First-principles data

Formula, System, Method, Remark, Bond dissociation energy (BDE) at 0 K [eV]
the gas-phase dissociation tBu-dad → (CH3)3CNCHCNC(CH3)3 + H, "parent molecule: 1,4-di-tert-butyl-1,4-diazabutadiene", r2SCAN-D4//ωB97X-D3(BJ), not checked against measurements, 3.71
gas-phase dissociation Ta(NEt)I3 → Ta(NEt)I2 + I, -, r2SCAN-D4//ωB97X-D3(BJ), not checked against measurements, 3.50
the gas-phase dissociation ZnEt(NCO) → ZnEt + NCO, -, PBE0-D3(BJ)//ωB97X-D3(BJ), not checked against measurements, 4.47
gas-phase dissociation SiMe3(iPr) → SiMe2(iPr) + CH3, -, B2GP-PLYP-D3(BJ)//ωB97X-D3(BJ), not checked against measurements, 3.85
gas-phase dissociation ZrF4(NCMe) → ZrF4 + MeCN, NCMe: acetonitrile, B2GP-PLYP-D3(BJ)//ωB97X-D3(BJ), not checked against measurements, 0.81
the gas-phase dissociation Rh(allyl)(CO)2 → Rh(allyl)(CO) + CO, -, B2GP-PLYP-D3(BJ)//ωB97X-D3(BJ), not checked against measurements, 2.04
the gas-phase dissociation PH(tBu) → P(tBu) + H, -, PBE0-D3(BJ)//ωB97X-D3(BJ), not checked against measurements, 3.15
bond scission in a free BCl2(OSiH3) molecule to form BCl2 and SiH3O, -, B2GP-PLYP-D3(BJ)//ωB97X-D3(BJ), not checked against measurements, 6.42